Computed values

* IrTa₇ (Pm3̄, #200): SevenNet-0 (machine-learned potential) (remark: without LO-TO splitting) highest phonon wavenumber at q = 0 (without LO–TO splitting) 181 1/cm
* CdK₂GeO₄ (I4̄, #82): PBEsol (remark: doubtful) harmonic average of the effective mass of holes over crystal directions 5.197 m0
* CaSbS₃ (R3̄, #148): LDA effective mass of electrons 0.84 m0
* CuAgSn (R-3m): PET-OMat-S (machine-learned potential) bulk modulus B_0 75 GPa
* ordered Sn₀.₅Ge₀.₅O₂ (Cmmm, #65), +2.4% biaxial strain in the (100) plane: GW (G0W0@HSE06) calculated E_g 3.2 eV
* rubidium lead trichloride (R3̄c, #167): HSE06 crystallographic density D_x 3.797 g/cm3, average nearest-neighbor distance ⟨d_NN⟩ 2.962 angstrom, cell parameter a 7.977 angstrom, cell length c 19.00 angstrom, mean distance between the chlorine site and the 2 closest atoms 2.879 angstrom
* SnCo₂Mg₂ (P4/mbm, #127): r2SCAN (remark: doubtful) Hill shear modulus 27.91 GPa, Young's modulus (Voigt–Reuss–Hill average) 74.67 GPa, single-crystal elastic constant C11 123.5 GPa, single-crystal elastic constant C12 83.40 GPa, single-crystal elastic constant C13 42.53 GPa, single-crystal elastic constant C33 115.0 GPa
* Cd₂AgSbSe₄ (Cm, #8): M11 calculated E_g 5.6 eV